DFT results

Task: estimate the r²SCAN+rVV10 result for SbZr (P213).
Answer: E_f -0.84 eV/atom

Task: estimate the r2SCAN meta-GGA result for Al3Ge2Mg3Pt (P-62m).
Answer: E_f -0.50 eV/atom

Q: What does r2SCAN meta-GGA give for La4Ti3O12 (R-3)?
A: The E_f is -3.65 eV/atom.

Task: estimate the r2SCAN meta-GGA result for Ti4CdC3 (P63/mmc).
Answer: E_f -0.83 eV/atom

Task: estimate the r2SCAN meta-GGA result for Ga2O5Zn2 (Cmcm).
Answer: E_f -1.83 eV/atom

Q: What does HSE06 hybrid DFT give for GeRa2 (Pnma)?
A: The E_f is -0.39 eV/atom.

Task: estimate the r²SCAN+U result for ScV2O6 (P21/c).
Answer: E_f -2.81 eV/atom

Q: What does r2SCAN meta-GGA give for Sc2GeSe (Cmcm)?
A: The E_f is -1.39 eV/atom.

Task: estimate the r2SCAN meta-GGA result for MgS3Y2 (P-3m1).
Answer: E_f -2.03 eV/atom

Q: What does r2SCAN meta-GGA give for Hf2ZrC2 (C2/m)?
A: The E_f is -0.92 eV/atom.

Q: What does r2SCAN meta-GGA give for B4Hf3 (Immm)?
A: The E_f is -0.91 eV/atom.

Q: What does r²SCAN+rVV10 give for BaCdF4 (C2/c)?
A: The E_f is -3.33 eV/atom.

Task: estimate the HSEsol result for Ge5Te6 (C2/c).
Answer: E_f -0.02 eV/atom

Q: What does HSE06 hybrid DFT give for AlAs4In3 (P-43m)?
A: The E_f is -0.41 eV/atom.

Task: estimate the r²SCAN+rVV10 result for ZnGaSnSb3 (C2221).
Answer: E_f -0.12 eV/atom

Q: What does r2SCAN meta-GGA give for LaTcN3 (C2/c)?
A: The E_f is -0.78 eV/atom.

Q: What does r2SCAN meta-GGA give for NbNiB2 (Pnma)?
A: The E_f is -0.68 eV/atom.

Q: What does r2SCAN meta-GGA give for Pt2Sm5Te2 (Cmce)?
A: The E_f is -1.35 eV/atom.

Task: estimate the HSE06 hybrid DFT result for Mo4Nd2O15 (P-1).
Answer: E_f -2.41 eV/atom

Task: estimate the HSEsol result for GeO16Pb7 (Immm).
Answer: E_f -0.92 eV/atom

Task: estimate the r2SCAN meta-GGA result for BaSr8Ca4 (I4/m).
Answer: E_f 0.01 eV/atom

Task: estimate the r2SCAN meta-GGA result for CaGePd5 (P4/mmm).
Answer: E_f -0.55 eV/atom

Task: estimate the r²SCAN+rVV10 result for BiGaSn2 (Fm-3m).
Answer: E_f 0.24 eV/atom

Q: What does r2SCAN meta-GGA give for InPt2Sr2 (C2/c)?
A: The E_f is -0.93 eV/atom.

Q: What does r²SCAN+rVV10 give for Hg2SiTe4 (I-4)?
A: The E_f is -0.15 eV/atom.

Q: What does r²SCAN+U give for CsCuO2 (Cmcm)?
A: The E_f is -1.12 eV/atom.

Q: What does rev-vdW-DF2 give for Ag2CaSe2 (P-3m1)?
A: The E_f is -0.85 eV/atom.

Q: What does r2SCAN meta-GGA give for Cr2Mn3Ga (P-3m1)?
A: The E_f is -0.09 eV/atom.

Task: estimate the r²SCAN+rVV10 result for As2BaGa2 (P21/c).
Answer: E_f -0.81 eV/atom

Task: estimate the r2SCAN meta-GGA result for CuNa3O2 (Ibam).
Answer: E_f -1.23 eV/atom

Task: estimate the r²SCANh result for ErAG (Al5Er3O12).
Answer: E_f -3.65 eV/atom

Q: What does HSE06 hybrid DFT give for CdGeO3 (C2/c)?
A: The E_f is -1.51 eV/atom.